Computed values

We ran HSE06 on trigonal HfTi3Si2C6 [P3m1, No. 156] (+2.4% uniaxial strain along [11-20]) and found that its calculated minimum vertical band gap is 1.462 eV.